Simulation summary

Task: estimate the r²SCAN+SOC result for CuAuInAlTe₄ in I4̄, #82.
Answer: formation energy referenced to the I4̄2m phases of Cu₂InAlTe₄ and Au₂InAlTe₄ -2.241 meV atom⁻¹